| compound | system | functional | remark | result |
|---|---|---|---|---|
| H interstitial at the a-SiO$_{2}$/a-InGaZnO$_{4}$ interface, structural model 2 | site in a-InGaZnO$_{4}$ at 3.1 Å from interface no. 1, bound to 1 O in the +1 state and to 1 Zn in the -1 state | HSE06 hybrid DFT | one site in one model; one charge is only metastable; the glass itself may hold the carrier; its depth differs with its charge; this method missed its lab check | trap energy E$_{T}$ − E$_{V}$ for the +1/-1 transition, with respect to the a-InGaZnO$_{4}$ valence band 3.51 eV; CTL (+1/-1) depth below the a-InGaZnO$_{4}$ CBM -0.89 eV; trap energy E$_{T}$ − E$_{V}$ for the +1/-1 transition, with respect to the a-SiO$_{2}$ valence band 4.97 eV; CTL (+1/-1) depth below the a-SiO$_{2}$ CBM 2.50 eV |
| oxygen vacancy with incorporated hydrogen near the interface between amorphous Al$_{2}$O$_{3}$ and the amorphous InGaZnO$_{4}$ beneath it | z = 0.2 Å into amorphous InGaZnO$_{4}$, with z = 0 at interface 1 | HISS | one site in one model; a metastable level in HSE06; the passivant doesn't stay bonded at the defect; its depth differs with its charge; the same calculation in HSE06 missed its lab check | trap energy E$_{T}$ − E$_{V}$ for the +2/+1 transition, with respect to the a-InGaZnO$_{4}$ valence band 1.67 eV |